With PBE, we obtain for the monoclinic AlGaO3 (100) surface (slab thickness = 17.5 Å) an electron affinity of 3.69 eV. Calculations on the CoTi (110) surface in Pm-3m (slab thickness = 16.6 Å) with RPBE (remark: doubtful) yield a workfunction of 3.58 eV. Calculations on the (100) surface plane of cuprostibite (Cu2Sb) (slab thickness = 4.0 Å) with PBE yield a workfunction of 4.78 eV. Calculations on Y incorporated on the Sr sublattice (12-fold site) in Ruddlesden–Popper O7Sr3Ti2 in I4/mmm (1 in every 6 substituted) with MACE-MPA-0+D3(BJ) (machine-learned potential) yield a ΔE_sub of -0.51 eV. Calculations on BrClCu2 in Pmc21 with PBEsol yield a lowest ω_opt(Γ) (< 0 if imaginary) of 18.83 cm⁻¹. Calculations on a neutral Al vacancy (site 2 of 2) in Al3BN4 in P-42m (under +2.4% of biaxial strain in the (001) plane, 32-atom cell) with PBEsol yield a mean outward displacement of first-shell atoms from the defect site of 0.190 Å and a maximum atomic displacement in the host lattice of 0.209 Å. With r2SCAN, we obtain for the CrMo3N4 (10-10) surface in P-3m1 (slab thickness = 7.3 Å) (remark: doubtful) an electronic density of states near the Fermi level (within about 0.2 eV) of 0.652 states/eV per atom. Calculations on the CdO5Se2 (001) surface in C2/c (slab thickness = 5.2 Å) with PBEsol+D3 yield a theoretical E_gap of 3.19 eV.